Calculated properties

When Cr substituting for Al in B20 PtAl [P213] (1 in 16) is calculated with HSE06 hybrid DFT, the density of states within about 0.4 eV of the Fermi level is 0.210 states/eV per atom, the spin polarisation near the Fermi level is 18.51 %, the net spin moment of the cell is 2.984 μB and the largest spin moment on one atom is 3.480 μB.
We ran DFT (PBEsol) on rocksalt ZrN and found that its density of states within about 0.4 eV of the Fermi level is 0.313 states/eV per atom.
When the neutral Zn vacancy in NbPd6Zn [P4/mmm, tetragonal] (32-atom cell) is calculated with MS1, the density of states within about 0.4 eV of the Fermi level is 0.629 states/eV per atom.
When a neutral La vacancy (site 2 of 3) in La5Si2Te [Fmmm] (32-atom cell) is calculated with PBEsol+D3(BJ), the density of states within about 0.4 eV of the Fermi level is 1.044 states/eV per atom.
We ran HSE06 hybrid DFT on a neutral H interstitial in La3IrAu [Cmcm] (30-atom cell) and found that its density of states within about 0.4 eV of the Fermi level is 0.703 states/eV per atom.
When ZrPd14In [P4/mmm, tetragonal] is calculated with r2SCAN+D3(BJ)-ATM, the density of states within about 0.4 eV of the Fermi level is 0.966 states/eV per atom.
When the neutral Pd vacancy (site 2 of 3) in La2Pd4NiSb3 [P-4m2, tetragonal] (30-atom cell) is calculated with DFT (PBEsol), the density of states within about 0.4 eV of the Fermi level is 0.791 states/eV per atom.
We ran r2SCAN-L on Ti4SiC2S [P-6m2] and found that its density of states within about 0.4 eV of the Fermi level is 0.385 states/eV per atom.
When LaY2Ni9 [R-3m, rhombohedral] is calculated with r2SCAN meta-GGA, the density of states within about 0.4 eV of the Fermi level is 0.952 states/eV per atom.
When a Pb-on-Ta substitution in Ta2Sn [I4/mmm, tetragonal] (1 in 18) is calculated with HSE06 hybrid DFT, the density of states within about 0.4 eV of the Fermi level is 0.391 states/eV per atom.
We ran DFT-LDA on TaSn4S6Se4 [P3m1] and found that its density of states within about 0.4 eV of the Fermi level is 0.194 states/eV per atom.
We ran SCAN on neutral Nb on the Al site (next to 6 Al and 8 Ru) in Nb2Ru7Al5 [P2/m, monoclinic] (28-atom cell) (remark: doubtful: the average over energy may be far from the value at the Fermi level itself, and can even change the other way) and found that its density of states within about 0.4 eV of the Fermi level is 0.384 states/eV per atom.
We ran DFT (PBEsol) on Pd substituting for Si in YSi2 [P6/mmm] (1 in 16) and found that its density of states within about 0.4 eV of the Fermi level is 0.417 states/eV per atom.
We ran GFN1-xTB (tight binding) on a P-on-S substitution in ZrS [P4/nmm, tetragonal] (1 in 16) and found that its density of states within about 0.4 eV of the Fermi level is 3.338 states/eV per atom.
We ran TPSS on BaRu2O6 [P-31m, trigonal] (remark: doubtful: the average over energy may be far from the value at the Fermi level itself, and can even change the other way) and found that its density of states within about 0.4 eV of the Fermi level is 0.584 states/eV per atom.
We ran r2SCAN meta-GGA on La3Pt3Ge [P-1, triclinic] and found that its density of states within about 0.4 eV of the Fermi level is 0.709 states/eV per atom.
When a Ni-on-Ta substitution (site 2 of 2) in 6R-TaS2 (1 in 8) is calculated with TM, the density of states within about 0.4 eV of the Fermi level is 0.417 states/eV per atom.
We ran r2SCAN meta-GGA on neutral Zr on the Hf site in Hf2ZrPd9 [P4/mmm, tetragonal] (24-atom cell) (remark: doubtful: the average over energy may be far from the value at the Fermi level itself, and can even change the other way) and found that its density of states within about 0.4 eV of the Fermi level is 0.608 states/eV per atom.
When neutral Sr on the Au site in Sr2Pt3AuAs4 [P-4m2, tetragonal] (40-atom cell) is calculated with optB86b-vdW, the density of states within about 0.4 eV of the Fermi level is 0.360 states/eV per atom.
We ran r2SCAN meta-GGA on the neutral Fr vacancy in Fr2RuF6 [P-3m1, trigonal] (27-atom cell) and found that its density of states within about 0.4 eV of the Fermi level is 0.213 states/eV per atom, its spin polarisation near the Fermi level is -100 %, its net spin moment of the cell is 7 μB and its largest spin moment on one atom is 1.496 μB.
We ran HSE06 hybrid DFT on neutral Ti on the Hf site in HfTiRh6 [P4/mmm, tetragonal] (32-atom cell) and found that its density of states within about 0.4 eV of the Fermi level is 0.584 states/eV per atom.
We ran DFT (PBEsol) on Cu substituting for Fe (next to 8 Fe) in Fe3Ge [Fm-3m] (4.17% Cu) and found that its density of states within about 0.4 eV of the Fermi level is 0.866 states/eV per atom, its spin polarisation near the Fermi level is -8.70 %, its net spin moment of the cell is 38.88 μB and its largest spin moment on one atom is 2.584 μB.
We ran SOGGA11 on Au substituting for Pt (4-fold site) in Sr2RuPt3Ge4 [P-4m2] (1 in 9) and found that its density of states within about 0.4 eV of the Fermi level is 0.447 states/eV per atom.
When Au substituting for Ni (site 3 of 4) in Hf2Ni9Al [P4/mmm] (1 in 36) is calculated with DFT (PBEsol), the density of states within about 0.4 eV of the Fermi level is 0.618 states/eV per atom.